[rev-vdW-DF2] the reaction MoF6* → MoF5* + F* on Mo(110) precovered with 14.3 Al per nm², 1.12 nm² cell (remark: this method missed its lab check on clean surfaces' barriers; the saddle is mainly another motion than the bond's breaking): E_TS − E(gas-phase reactant) = -3.29 eV
[r2SCAN+rVV10//rev-vdW-DF2] RuOF4* → RuOF3* + F* on Ru(0001) precovered with 23.6 B/nm², 1.02 nm² cell (remark: the same calculation in rev-vdW-DF2 missed its lab check on clean surfaces' barriers; the layer has a lower arrangement that the search missed; the search may have missed a lower arrangement of the layer): E_TS − E(gas-phase reactant) = -5.02 eV